With LAK on r²SCAN geometries, we obtain for an O atom (bonded to 1 Ga and 3 Zn; 3.22 Å from the defect) at an O vacancy (charge 0; the missing O was bonded to 1 Ga and 3 Zn; nearest metals Zn at 1.5 Å, Ga at 1.7 Å, Zn at 2.2 Å, Zn at 2.2 Å and Zn at 3.3 Å) in amorphous Ga-Zn oxide (Ga:Zn = 1:2) (remark: such values missed their lab check; a learned potential made the glass; the sign means little, as η is near 1) a ¹⁷O NMR quadrupolar coupling parameter C_Q of 3.63 MHz.
Calculations on an O atom (bonded to 2 In and 2 Ga; 2.73 Å from the defect) at an O vacancy holding one H (charge +1; as H on metal; the missing O was bonded to 1 In and 2 Ga; nearest metals Ga at 1.6 Å, Ga at 2.8 Å, In at 2.8 Å, In at 2.9 Å and Zn at 3.2 Å) in amorphous indium gallium zinc oxide with an atomic ratio of In:Ga:Zn = 1:2:1 with DFT-r2SCAN (remark: such values missed their lab check; a learned potential made the glass) yield a ¹⁷O NMR quadrupolar coupling parameter C_Q of 3.50 MHz and an asymmetry ηQ of the quadrupole coupling tensor of 0.58.
With HSE06 on r²SCAN geometries, we obtain for an O atom (bonded to 3 Ga; 2.68 Å from the defect) at an O vacancy holding two H (charge +2; as one H on metal and a hydroxyl; the missing O was bonded to 3 Ga; nearest metals Ga at 1.9 Å, Ga at 2.3 Å, Ga at 2.5 Å, Ga at 2.7 Å and Ga at 2.9 Å) in Ga2O3 with an amorphous structure (remark: such values missed their lab check; a learned potential made the glass) a ¹⁷O NMR quadrupolar coupling parameter C_Q of 5.47 MHz.
With DFT-r2SCAN, we obtain for an O atom (bonded to 4 In; 3.41 Å from the defect) at an O vacancy (charge 0; the missing O was bonded to 2 In and 1 Ga; nearest metals In at 1.6 Å, Ga at 1.7 Å, In at 2.2 Å, In at 3.1 Å and Zn at 3.5 Å) in amorphous indium gallium zinc oxide with an atomic ratio of In:Ga:Zn = 3:1:1 (remark: such values missed their lab check; a learned potential made the glass; the sign means little, as η is near 1) a ¹⁷O NMR quadrupolar coupling parameter C_Q of 1.56 MHz and an asymmetry ηQ of the quadrupole coupling tensor of 0.91.
Calculations on an O atom (bonded to 3 In and 1 Ga at 1.88 to 2.35 Å) in amorphous ternary oxide containing indium and gallium in a mole ratio of 3 to 1 (defect-free, quenched sample 7) with r²SCAN with semicore states (remark: such values missed their lab check; a learned potential made the glass) yield a ¹⁷O NMR quadrupolar coupling parameter C_Q of 3.63 MHz.
With HSE06 on r²SCAN geometries, we obtain for an O atom (bonded to 2 In and 2 Zn; 3.53 Å from the defect) at an O vacancy (charge +2; the missing O was bonded to 1 In and 2 Zn; nearest metals Zn at 2.0 Å, In at 2.1 Å, Zn at 2.4 Å, Zn at 3.4 Å and Zn at 3.4 Å) in amorphous ternary oxide containing indium and zinc in a mole ratio of 1 to 1 (remark: such values missed their lab check; a learned potential made the glass; includes a lasting rearrangement of the glass) a ¹⁷O NMR quadrupolar coupling parameter C_Q of -3.40 MHz.
With HSE06 on r²SCAN geometries, we obtain for an O atom (bonded to 4 In; 3.96 Å from the defect) at an O vacancy holding one H (charge -1; as H on metal; the missing O was bonded to 4 In; nearest metals In at 2.0 Å, In at 2.0 Å, In at 2.5 Å, In at 2.5 Å and Zn at 3.4 Å) in amorphous indium gallium zinc oxide with an atomic ratio of In:Ga:Zn = 10:1:1 (remark: such values missed their lab check; a learned potential made the glass; it may ionize in a larger cell; metals trap two of the electrons, and in HSE06 such forms are almost never as stable as charge +1) a ¹⁷O NMR quadrupolar coupling parameter C_Q of -1.87 MHz.
Calculations on an O atom (bonded to 2 Ga and 1 Zn; 3.46 Å from the defect) at interstitial H (charge +1; as a hydroxyl; nearest metals Zn at 2.5 Å, Zn at 2.5 Å, In at 2.6 Å, In at 2.7 Å and In at 2.8 Å) in amorphous indium gallium zinc oxide with an atomic ratio of In:Ga:Zn = 1:3:2 with HSE06 on r²SCAN geometries (remark: such values missed their lab check; a learned potential made the glass) yield a ¹⁷O NMR quadrupolar coupling parameter C_Q of 6.36 MHz.
With LAK on r²SCAN geometries, we obtain for an O atom (bonded to 1 In and 2 Ga; 2.78 Å from the defect) at an O vacancy holding one H (charge +1; as H on metal; the missing O was bonded to 1 In and 3 Ga; nearest metals Ga at 1.9 Å, Ga at 1.9 Å, Ga at 2.4 Å, In at 2.7 Å and Ga at 3.2 Å) in amorphous ternary oxide containing indium and gallium in a mole ratio of 1 to 2 (remark: such values missed their lab check; a learned potential made the glass) a ¹⁷O NMR quadrupolar coupling parameter C_Q of 3.87 MHz.
Calculations on an O atom (neighbours Ga at 1.83 Å (which has 4 O), Ga at 1.88 Å (4 O), Ga at 1.94 Å (3 O); 3.88 Å from the defect) at an O vacancy holding one H (charge -1; as H on metal; the missing O was bonded to 2 Ga and 2 Zn; nearest metals Ga at 1.6 Å, Ga at 2.1 Å, Zn at 2.4 Å, Zn at 3.3 Å and Zn at 3.4 Å) in amorphous ternary oxide containing gallium and zinc in a mole ratio of 2 to 1 with DFT-r2SCAN (remark: such values missed their lab check; a learned potential made the glass; metals trap two of the electrons; includes a lasting rearrangement of the glass) yield a ¹⁷O NMR quadrupolar coupling parameter C_Q of 5.73 MHz and an asymmetry ηQ of the quadrupole coupling tensor of 0.16.
With HSE06 on r²SCAN geometries, we obtain for an O atom (bonded to 1 Ga and 2 Zn; 3.76 Å from the defect) at interstitial H (charge +1; as a hydroxyl; nearest metals Ga at 2.4 Å, Zn at 2.5 Å, Ga at 2.6 Å, Zn at 3.1 Å and Zn at 3.1 Å) in amorphous Ga-Zn oxide (Ga:Zn = 1:1) (remark: such values missed their lab check; a learned potential made the glass; includes a lasting rearrangement of the glass) a ¹⁷O NMR quadrupolar coupling parameter C_Q of 5.38 MHz.
With DFT-r2SCAN, we obtain for an O atom (bonded to 2 In and 2 Zn; 2.70 Å from the defect) at interstitial H (charge -1; as H on metal; nearest metals Zn at 1.6 Å, Zn at 1.8 Å, Ga at 2.5 Å, Zn at 3.1 Å and In at 3.2 Å) in amorphous In-Ga-Zn oxide (In:Ga:Zn = 1:3:6) (remark: such values missed their lab check; a learned potential made the glass; usually not the lowest form at this charge) a ¹⁷O NMR quadrupolar coupling parameter C_Q of 3.72 MHz and an asymmetry ηQ of the quadrupole coupling tensor of 0.44.
With r²SCAN with semicore states, we obtain for an O atom (bonded to 4 Ga at 1.92 to 2.10 Å) in amorphous ternary oxide containing indium and gallium in a mole ratio of 1 to 5 (defect-free, quenched sample 7) (remark: such values missed their lab check; a learned potential made the glass) a ¹⁷O NMR quadrupolar coupling parameter C_Q of -2.90 MHz.
With HSE06 on r²SCAN geometries, we obtain for an O atom (bonded to 1 Ga and 3 Zn; 3.38 Å from the defect) at interstitial H (charge +1; as a hydroxyl; nearest metals Ga at 2.5 Å, Ga at 2.6 Å, Ga at 2.6 Å, Zn at 2.7 Å and In at 2.8 Å) in amorphous indium gallium zinc oxide with an atomic ratio of In:Ga:Zn = 2:3:1 (remark: such values missed their lab check; a learned potential made the glass) a ¹⁷O NMR quadrupolar coupling parameter C_Q of -1.45 MHz.
Calculations on an O atom (bonded to 3 In and 1 Zn at 1.94 to 2.29 Å) in amorphous indium gallium zinc oxide with an atomic ratio of In:Ga:Zn = 5:1:3 (defect-free, quenched sample 6) with r²SCAN with semicore states (remark: such values missed their lab check; a learned potential made the glass) yield a ¹⁷O NMR quadrupolar coupling parameter C_Q of 2.52 MHz.
Calculations on an O atom (bonded to 1 In and 3 Ga; 2.94 Å from the defect) at an O vacancy (charge 0; the missing O was bonded to 1 In and 2 Ga; nearest metals Ga at 1.8 Å, In at 1.8 Å, Ga at 2.6 Å, Ga at 3.3 Å and Ga at 3.3 Å) in amorphous indium gallium zinc oxide with an atomic ratio of In:Ga:Zn = 1:4:1 with DFT-r2SCAN (remark: such values missed their lab check; a learned potential made the glass) yield a ¹⁷O NMR quadrupolar coupling parameter C_Q of 3.51 MHz and an asymmetry ηQ of the quadrupole coupling tensor of 0.39.
Calculations on an O atom (of a hydroxyl; neighbours Ga at 1.87 Å (which has 4 O), In at 2.16 Å (5 O); H at 0.996 Å; 1.0 Å from the defect) at interstitial H (charge +1; as a hydroxyl; nearest metals Ga at 2.3 Å, Ga at 2.5 Å, In at 2.7 Å, In at 2.8 Å and Ga at 3.3 Å) in amorphous In-Ga oxide (In:Ga = 1:1) with DFT-r2SCAN (remark: such values missed their lab check; a learned potential made the glass; includes a lasting rearrangement of the glass) yield a ¹⁷O NMR quadrupolar coupling parameter C_Q of 6.23 MHz and an asymmetry ηQ of the quadrupole coupling tensor of 0.29.
Calculations on an O atom (bonded to 3 Ga; 3.09 Å from the defect) at an O vacancy (charge 0; the missing O was bonded to 2 In and 2 Ga; nearest metals Ga at 1.6 Å, Ga at 1.7 Å, In at 2.6 Å, In at 2.8 Å and Ga at 3.4 Å) in amorphous ternary oxide containing indium and gallium in a mole ratio of 2 to 1 with HSE06 on r²SCAN geometries (remark: such values missed their lab check; a learned potential made the glass; includes a lasting rearrangement of the glass) yield a ¹⁷O NMR quadrupolar coupling parameter C_Q of 6.79 MHz.
Calculations on an O atom (bonded to 4 In; 2.74 Å from the defect) at interstitial H (charge +1; as a hydroxyl; nearest metals Zn at 2.5 Å, Zn at 2.5 Å, In at 2.7 Å, In at 2.7 Å and In at 2.8 Å) in amorphous ternary oxide containing indium and zinc in a mole ratio of 5 to 1 with DFT-r2SCAN (remark: such values missed their lab check; a learned potential made the glass) yield a ¹⁷O NMR quadrupolar coupling parameter C_Q of -1.20 MHz and an asymmetry ηQ of the quadrupole coupling tensor of 0.84.
With LAK on r²SCAN geometries, we obtain for an O atom (bonded to 3 Ga at 1.88 to 1.89 Å) (the higher in coupling of 2 such) in amorphous Ga-Zn oxide (Ga:Zn = 5:1) (defect-free, quenched sample 6) (remark: such values missed their lab check; a learned potential made the glass) a ¹⁷O NMR quadrupolar coupling parameter C_Q of 5.48 MHz.
With r²SCAN with semicore states, we obtain for an O atom (bonded to 4 In at 2.14 to 2.32 Å) in In2O3 with an amorphous structure (defect-free, quenched sample 7) (remark: such values missed their lab check; a learned potential made the glass) a ¹⁷O NMR quadrupolar coupling parameter C_Q of 2.36 MHz.
Calculations on an O atom (bonded to 1 In and 3 Zn; 3.31 Å from the defect) at an O vacancy (charge 0; the missing O was bonded to 1 In, 1 Ga and 1 Zn; nearest metals Ga at 1.7 Å, Zn at 1.7 Å, In at 2.2 Å, In at 3.0 Å and Zn at 3.3 Å) in amorphous indium gallium zinc oxide with an atomic ratio of In:Ga:Zn = 2:1:3 with DFT-r2SCAN (remark: such values missed their lab check; a learned potential made the glass) yield a ¹⁷O NMR quadrupolar coupling parameter C_Q of -1.52 MHz and an asymmetry ηQ of the quadrupole coupling tensor of 0.66.
With HSE06 on r²SCAN geometries, we obtain for an O atom (bonded to 2 In and 1 Ga; 3.09 Å from the defect) at an O vacancy (charge +2; the missing O was bonded to 2 In and 1 Ga; nearest metals Ga at 2.0 Å, In at 2.4 Å, In at 2.4 Å, Zn at 3.1 Å and Ga at 3.3 Å) in amorphous indium gallium zinc oxide with an atomic ratio of In:Ga:Zn = 2:1:2 (remark: such values missed their lab check; a learned potential made the glass) a ¹⁷O NMR quadrupolar coupling parameter C_Q of 5.36 MHz.
With DFT-r2SCAN, we obtain for an O atom (bonded to 4 Zn; 2.71 Å from the defect) at interstitial H (charge -1; as H on metal; nearest metals Zn at 1.6 Å, Zn at 1.8 Å, Zn at 3.1 Å, Zn at 3.2 Å and Ga at 3.3 Å) in amorphous Ga-Zn oxide (Ga:Zn = 1:5) (remark: such values missed their lab check; a learned potential made the glass; usually not the lowest form at this charge) a ¹⁷O NMR quadrupolar coupling parameter C_Q of -1.92 MHz and an asymmetry ηQ of the quadrupole coupling tensor of 0.64.